Formula; Symmetry; System; Method; Result; measured
GaGe2Si2As; P3m1; -; r2SCAN meta-GGA; "density 4.40 g/cm³; energy above the convex hull of competing phases 30 meV/atom; cohesive energy of the solid 3.92 eV atom⁻¹"; -
CdSc2O4; Pnma; -; r2SCAN meta-GGA; "density 5.42 g/cm³; energy above the convex hull of competing phases 58 meV/atom; cohesive energy of the solid 5.97 eV atom⁻¹"; -
Sc2FeCu; Fm-3m; -; r2SCAN meta-GGA; "density 5.29 g/cm³; energy above the convex hull of competing phases 153 meV/atom; cohesive energy of the solid 4.21 eV atom⁻¹; DOS(EF) 0.93 per eV per atom"; -
CaTa2O6; P-3; -; r2SCAN meta-GGA; "density 6.91 g/cm³; energy above the convex hull of competing phases 45 meV/atom; cohesive energy of the solid 7.11 eV atom⁻¹"; -
KSiAsTe; Pca21; -; r2SCAN meta-GGA; "density 3.57 g/cm³; energy above the convex hull of competing phases 88 meV/atom; cohesive energy of the solid 3.20 eV atom⁻¹"; -
NaAsSe2; Cc; -; r2SCAN+rVV10; "density 4.12 g/cm³; energy above the convex hull of competing phases -34 meV/atom; cohesive energy of the solid 3.04 eV atom⁻¹"; -
KCo2As2; I4/mmm; -; r2SCAN meta-GGA; "density 5.33 g/cm³; energy above the convex hull of competing phases -53 meV/atom; cohesive energy of the solid 3.58 eV atom⁻¹; DOS(EF) 0.36 per eV per atom"; -
Cs5SiAs3; P-62m; -; r2SCAN meta-GGA; "density 3.57 g/cm³; energy above the convex hull of competing phases 92 meV/atom; cohesive energy of the solid 2.35 eV atom⁻¹; DOS(EF) 0.08 per eV per atom"; -
GaAlS3; Cm; -; r2SCAN+rVV10; "density 2.99 g/cm³; energy above the convex hull of competing phases 17 meV/atom; cohesive energy of the solid 4.21 eV atom⁻¹"; -
PtSnS4; P2/c; -; r2SCAN+rVV10; "density 5.70 g/cm³; energy above the convex hull of competing phases -3 meV/atom; cohesive energy of the solid 4.16 eV atom⁻¹"; -
La2C2N; I41/amd; -; r2SCAN meta-GGA; "density 5.98 g/cm³; energy above the convex hull of competing phases 74 meV/atom; cohesive energy of the solid 6.31 eV atom⁻¹; DOS(EF) 0.25 per eV per atom"; -
RuSi2; Cmce; -; r2SCAN meta-GGA; "density 6.25 g/cm³; energy above the convex hull of competing phases -47 meV/atom; cohesive energy of the solid 5.78 eV atom⁻¹"; -
La2SF4; R-3m; -; r2SCAN+rVV10; "density 5.73 g/cm³; cohesive energy of the solid 6.24 eV atom⁻¹"; -
Fe7Co; Im-3m; -; r2SCAN meta-GGA; "density 8.09 g/cm³; energy above the convex hull of competing phases 8 meV/atom; cohesive energy of the solid 4.73 eV atom⁻¹; DOS(EF) 0.74 per eV per atom"; -
LaNi2P2; I4/mmm; -; r2SCAN meta-GGA; "density 6.84 g/cm³; energy above the convex hull of competing phases 20 meV/atom; cohesive energy of the solid 5.05 eV atom⁻¹; DOS(EF) 0.38 per eV per atom"; -
GeSi2N4; Cc; -; r2SCAN meta-GGA; "density 3.96 g/cm³; energy above the convex hull of competing phases 7 meV/atom; cohesive energy of the solid 5.51 eV atom⁻¹"; -
CeTiN2; Pmmn; -; r2SCAN meta-GGA; "density 6.87 g/cm³; energy above the convex hull of competing phases 69 meV/atom; cohesive energy of the solid 6.31 eV atom⁻¹; DOS(EF) 0.41 per eV per atom"; -
Heusler Cu2HfAl; Fm-3m; -; DFT (PBEsol); "density 9.56 g/cm³; energy above the convex hull of competing phases 6 meV/atom; DOS(EF) 0.30 per eV per atom"; -
TiO2; P2/m; -; r2SCAN meta-GGA; "density 3.46 g/cm³; energy above the convex hull of competing phases 66 meV/atom; cohesive energy of the solid 6.72 eV atom⁻¹"; TiO2 (rutile, P42/mnm): density = 4.25 g/cm³ (from X-ray cell), cohesive energy = 6.5805 eV per atom (0 K)
V2Mo3O14; P2/c; -; r2SCAN+U; "density 3.80 g/cm³; energy above the convex hull of competing phases 40 meV/atom"; -
4H-InN; -; -; r2SCAN meta-GGA; "density 6.86 g/cm³; energy above the convex hull of competing phases 7 meV/atom; cohesive energy of the solid 3.69 eV atom⁻¹; DOS(EF) 0.00 per eV per atom"; "InN (hexagonal, P63mc): density = 6.88 g/cm³ (298 K); InN (wurtzite, P63mc): cohesive energy = 175 kcal/mol"
MnRh; Pm-3m; -; r2SCAN meta-GGA; "density 9.36 g/cm³; energy above the convex hull of competing phases -92 meV/atom; cohesive energy of the solid 4.74 eV atom⁻¹; DOS(EF) 0.81 per eV per atom"; -
Cs4OCl2; Cmmm; -; r2SCAN+rVV10; "density 3.34 g/cm³; energy above the convex hull of competing phases 59 meV/atom; cohesive energy of the solid 3.03 eV atom⁻¹"; -
K2Na2Ca2Hg2BiSbAs2; Pmn21; -; r2SCAN meta-GGA; "density 5.35 g/cm³; energy above the convex hull of competing phases 44 meV/atom; cohesive energy of the solid 2.33 eV atom⁻¹"; -
ScNbO4; P21212; -; r2SCAN meta-GGA; "density 4.78 g/cm³; energy above the convex hull of competing phases 54 meV/atom; cohesive energy of the solid 6.94 eV atom⁻¹"; -
FeHf4S8; F-43m; -; r2SCAN+rVV10; "density 6.23 g/cm³; energy above the convex hull of competing phases 72 meV/atom; cohesive energy of the solid 5.92 eV atom⁻¹; DOS(EF) 0.43 per eV per atom"; -
Y4CuSb4; Pnma; spin-restricted; r2SCAN meta-GGA; "density 6.11 g/cm³; cohesive energy of the solid 4.59 eV atom⁻¹; DOS(EF) 0.242 per eV per atom"; -
TiNbN4; Cmcm; -; r2SCAN meta-GGA; "density 4.80 g/cm³; cohesive energy of the solid 6.00 eV atom⁻¹; DOS(EF) 0.441 per eV per atom"; -
rock salt YTe; Fm-3m; -; r2SCAN+rVV10; "density 6.20 g/cm³; energy above the convex hull of competing phases 35 meV/atom; cohesive energy of the solid 4.95 eV atom⁻¹; DOS(EF) 0.56 per eV per atom"; -
cubic AlN; F-43m; -; r2SCAN meta-GGA; "density 3.26 g/cm³; energy above the convex hull of competing phases 24 meV/atom; cohesive energy of the solid 5.80 eV atom⁻¹"; "AlN (P63mc): cohesive energy = 5.76 eV per atom (heats of formation); AlN (point group 6mm, P63mc): density = 3.26 g/cm³"
Mo3O7F2; Ama2; -; r2SCAN meta-GGA; "density 4.31 g/cm³; energy above the convex hull of competing phases -21 meV/atom; cohesive energy of the solid 5.50 eV atom⁻¹; DOS(EF) 0.19 per eV per atom"; -
MgBe7Te8; Cmc21; -; r2SCAN+rVV10; "density 4.87 g/cm³; energy above the convex hull of competing phases 31 meV/atom; cohesive energy of the solid 3.57 eV atom⁻¹"; -